ordered Rb₀.₅K₀.₅O₂ (C2/m, monoclinic) was studied in r2SCAN, where its saturation magnetisation μ_0M_s equals 0.21 T. Ba3BiAs4 (Immm) was studied in r²SCAN+rVV10 (remark: metallic, and in good metals electrons carry most of the heat), where its B/G equals 2.13, its longitudinal acoustic velocity equals 3.48 km/s, its speed of sound (transverse waves) equals 1.87 km/s, its average sound velocity equals 2.09 km/s, its Debye temperature (ΘD) equals 193 K and its κL,min equals 0.39 W/mK. Within r2SCAN, lithium metaarsenate (C2/c, monoclinic) is found to have an electron m* at 6° relative to the c axis of 0.47 m₀, an electron mass parallel to the b-axis of 0.62 m₀ and a me* at 6° from the (100) plane normal of 0.66 m₀. Within r2SCAN, Y₂MnCo₃ (P6₃/mmc, hexagonal) is found to have a perceptual lightness L* of 80, an a* of 0.00, a b* (CIELAB color) of 1 and a chroma C* of 1. Within r²SCAN+rVV10, Na₃Mn₂Se₄ (C2/c, monoclinic) is found to have a net magnetization of 0.00 μB/atom. Within r²SCAN+rVV10, ordered Rb₀.₈Na₀.₂I (R3̄m, rhombohedral) is found to have a DOS effective mass md* of the conduction band of 0.33 m₀, an effective density of states for electrons at T = 300 K of 4.8e+18 per cm³, an energy distance from the lowest conduction band to the next of 0.47 eV, a valence-band hole effective mass of 7.9 m₀, a hole DOS mass mdh of 7.7 m₀ and a Nv at 300 K of 5.4e+20 per cm³. Within r²SCAN+rVV10 shifted to the HSE06 gap, C₁₂H₄₄Cl₆N₆O₄ (P1̄, triclinic) is found to have a refractive index at 589 nm at 42° to the c axis of 1.61, a refractive index at 589 nm for light polarized at 42° to b of 1.62 and a n(589 nm) at 39° from the a axis of 1.63. C₂₀H₁₀O₂ (C2/c, monoclinic) was studied in HSE06, where its calculated smallest valence-to-conduction band separation at the same k-point equals 2.55 eV and its calculated electronic band gap Eg with SOC included equals 2.55 eV.